rhodium silicide [Pnma], Rh self-interstitial (Rh_{i}) by PBEsol + transition-state theory with r²SCAN vibrations (remark: the same calculation in r2SCAN missed its lab check on diffusion in compounds) -> log₁₀ of the defect's own diffusivity parallel to b (cm²/s, not multiplied by defect concentration) at 300 °C -11.0
Si adatom on TaSi2(10-10) (C40 phase, Si-terminated), surface atoms displaced to the lowest-energy structure found in the as-cut cell by PBEsol + transition-state theory with r²SCAN vibrations (remark: the same calculation in r2SCAN missed its lab check on pure metals' adatoms; its lowest form is Si vacancy plus 2 × Si adatom; a lower path may exist; this form of the face wouldn't be stable in equilibrium) -> log10 of the defect diffusivity perpendicular to [010] in cm²/s at 300 °C -12.0
surface Si vacancy on Sc/Si-terminated ScSi(001) (CrB structure), unreconstructed surface by RPBE + transition-state theory with r²SCAN vibrations (remark: the same calculation in r2SCAN missed its lab check on pure metals' adatoms) -> log10 of the defect diffusivity perpendicular to [100] in cm²/s at 300 °C -18.0, common logarithm of the surface mass-transport product δD (cm³/s) across [100] in stoichiometric material at 100 °C -45.7, common logarithm of the surface mass-transport product δD (cm³/s) across [100] in stoichiometric material at 300 °C -33.0, common logarithm of the surface mass-transport product δD (cm³/s) across [100] in stoichiometric material at 400 °C -29.5
zirconium trialuminide [I4/mmm], Zr self-interstitial (Zr_{i}), tetragonal D0₂₃ phase, Pearson symbol tI16 by RPBE + transition-state theory with r²SCAN vibrations (remark: the same calculation in r2SCAN missed its lab check on diffusion in compounds; its lowest form is Zr on Al's site plus Al interstitial; a lower path may exist) -> log₁₀ of the defect's own diffusivity parallel to c (cm²/s, not multiplied by defect concentration) at 300 °C -34.6
single nickel atom adsorbed on the silicon-terminated (011) face of NiSi in the MnP structure, ideal bulk truncation, energetically most favorable termination by PBEsol + transition-state theory with r²SCAN vibrations (remark: the same calculation in r2SCAN missed its lab check on pure metals' adatoms) -> log10 of the defect diffusion coefficient along [100] in cm²/s at 300 °C -10.5, log₁₀ δD (surface mass transport, cm³/s, 100 °C, along [100], stoichiometric) -38.4, log₁₀ δD (surface mass transport, cm³/s, 300 °C, along [100], stoichiometric) -28.3, log₁₀ δD (surface mass transport, cm³/s, 400 °C, along [100], stoichiometric) -25.5
PtAl [P2_13], Pt monovacancy (V_{Pt}) by r²SCAN + transition-state theory with r²SCAN vibrations (remark: this method missed its lab check on diffusion in compounds) -> log10 of the defect diffusion coefficient in cm²/s at 300 °C -21.9
surface Si vacancy on Pd/Si-terminated Pd2Si(11-21) (Fe2P structure), surface atoms displaced to the lowest-energy structure found in the as-cut cell by RPBE + transition-state theory with r²SCAN vibrations (remark: the same calculation in r2SCAN missed its lab check on pure metals' adatoms; the vibrations may not be converged with the k-points; a lower path may exist; may depend on the cell's size; the crystal distorts easily, so it may depend on the cell; may be far off, as the crystal is nearly unstable; an unusually large prefactor, for which the harmonic approximation is untested) -> log10 of the defect diffusion coefficient along [11-2] in cm²/s at 300 °C -17.4, log₁₀ δD (surface mass transport, cm³/s, 100 °C, along [11-2], stoichiometric) -43.7, log₁₀ δD (surface mass transport, cm³/s, 300 °C, along [11-2], stoichiometric) -31.0, log₁₀ δD (surface mass transport, cm³/s, 400 °C, along [11-2], stoichiometric) -27.4
Ni2Si [Pnma], interstitial Ni by r²SCAN + transition-state theory with r²SCAN vibrations (remark: this method missed its lab check on diffusion in compounds) -> log10 Dd ∥ a (defect diffusivity in cm²/s, T = 300 °C) -5.3
the Si vacancy on Ir/Si-terminated MnP-type IrSi(010), ideal cut by r²SCAN + transition-state theory with r²SCAN vibrations (remark: this method missed its lab check on pure metals' adatoms; the perfect crystal would probably distort at 0 K; a lower path may exist; this ideal face wouldn't be stable in equilibrium; the crystal distorts easily, so it may depend on the cell) -> log10 of the defect diffusion coefficient along [100] in cm²/s at 300 °C -13.1
zirconium monosilicide [Cmcm], Si monovacancy (V_{Si}) by r²SCAN + transition-state theory with r²SCAN vibrations (remark: this method missed its lab check on diffusion in compounds) -> log₁₀ of the defect's own diffusivity parallel to c (cm²/s, not multiplied by defect concentration) at 300 °C -9.7
vacancy left by removing one Si atom from the Si-terminated (112) surface of ThSi2-type LaSi2, ideal bulk truncation, energetically most favorable termination by PBEsol + transition-state theory with r²SCAN vibrations (remark: the same calculation in r2SCAN missed its lab check on pure metals' adatoms; a lower path may exist; this ideal face wouldn't be stable in equilibrium) -> log10 of the defect diffusion coefficient along [-110] in cm²/s at 300 °C -31.4, log₁₀ δD (surface mass transport, cm³/s, 100 °C, along [-110], stoichiometric) -69.1, log₁₀ δD (surface mass transport, cm³/s, 300 °C, along [-110], stoichiometric) -47.9, log₁₀ δD (surface mass transport, cm³/s, 400 °C, along [-110], stoichiometric) -41.9
adatom of silicon on the Si-terminated (211) facet of Ta2Si in the CuAl2 structure, surface atoms displaced to the lowest-energy structure found in the as-cut cell by RPBE + transition-state theory with r²SCAN vibrations (remark: the same calculation in r2SCAN missed its lab check on pure metals' adatoms; a lower path may exist; this form of the face wouldn't be stable in equilibrium) -> log10 of the defect diffusivity perpendicular to [-111] in cm²/s at 300 °C -15.9
titanium monosilicide [Pnma], Ti–vacancy pair on the Si sublattice by RPBE + transition-state theory with r²SCAN vibrations (remark: the same calculation in r2SCAN missed its lab check on diffusion in compounds; a lower path may exist; uses lower magnetic states in which it wasn't relaxed) -> log10 Dd ∥ a (defect diffusivity in cm²/s, T = 300 °C) -24.9
Al vacancy on Al/Y-terminated D019 Al3Y(0001), unreconstructed surface by RPBE + transition-state theory with r²SCAN vibrations (remark: the same calculation in r2SCAN missed its lab check on pure metals' adatoms; this ideal face wouldn't be stable in equilibrium) -> log10 of the defect diffusivity in cm²/s at 300 °C -8.0, common logarithm of the surface mass-transport product δD (cm³/s) in stoichiometric material at 100 °C -25.2, common logarithm of the surface mass-transport product δD (cm³/s) in stoichiometric material at 300 °C -19.6, common logarithm of the surface mass-transport product δD (cm³/s) in stoichiometric material at 400 °C -18.1
Zr2Si [I4/mcm], Si vacancy by RPBE + transition-state theory with r²SCAN vibrations (remark: the same calculation in r2SCAN missed its lab check on diffusion in compounds; a lower path may exist) -> log10 of the defect diffusivity in the basal plane in cm²/s at 300 °C -45.4
Rh(100) surface vacancy (fcc), unreconstructed surface by r²SCAN + transition-state theory with r²SCAN vibrations (remark: this method missed its lab check on pure metals' adatoms; may include the magnetism of the slab's underside; uses lower magnetic states in which it wasn't relaxed) -> log10 of the defect diffusivity in cm²/s at 300 °C -10.3, log10[δs Ds (cm³/s)] at T = 100 °C -31.2, log10[δs Ds (cm³/s)] at T = 300 °C -23.3, log10[δs Ds (cm³/s)] at T = 400 °C -21.2